Simulation summary

| compound | symmetry | case | theory | remark | result |
|---|---|---|---|---|---|
| Pt2CoW | I4/mmm, #139 | (100)-oriented surface, 5.7-Å-thick slab | BEEF-vdW | - | work function φ 5.30 eV |
| In5P2As3 | C2 | - | HSE06 | - | enthalpy of formation -0.35 eV per atom |
| K4Ta3NbO12 | Im-3m | neutral O vacancy (next to 1 Nb and 1 Ta), 40-atom cell, from the pure elements | PBEsol | - | E_f 5.78 eV |
| V3SrO7 | Pmmn, #59 | Nb on the vanadium site (Nb_V) (9-fold site), on 1 of 12 sublattice sites | vdW-DF | doubtful: it includes the strain energy of another functional's geometry | ΔE_sub 0.21 eV |
| CoMo4Nb5 | P4/mmm, #123 | (110)-oriented surface, 4.5-Å-thick slab | r2SCAN | - | γ_surf 2.59 J m-2 |
| Rh3La2Ge | R-3m, #166 | - | r²SCAN+D3(BJ) | - | DOS near EF (about ±0.4 eV) 0.490 states/eV per atom |
| CuAu3La2 | Pmm2, #25 | neutral La on the Au site (LaAu) (next to 3 Au), 24-atom simulation cell, with respect to the elemental phases | r²SCAN+SOC | doubtful: it includes the strain energy of another functional's geometry | E_f 1.84 eV |
| β-SnLi | - | (001)-oriented surface, 10.7-Å-thick slab | optPBE-vdW | - | work function φ 3.96 eV |
| AuCsTeSe2 | C2/c, #15 | (001)-oriented surface, 14.5-Å-thick slab | LDA | doubtful: it includes the strain energy of another functional's geometry | γ_surf 0.17 J m-2 |
| Sn4Ag3 | C2/m, #12 | (001)-oriented surface, 16.6-Å-thick slab | r²SCAN+SOC | - | work function φ 4.25 eV |
| BaLiPO4 | Cc, #9 | - | optB88-vdW | - | calculated largest energy gap near the Fermi level 4.731 eV; calculated energy of the lowest unoccupied state relative to the highest occupied state 4.731 eV |
| GaAuZr | P-6m2, #187 | - | HSE06 | - | DOS near EF (about ±0.2 eV) 0.239 states/eV per atom |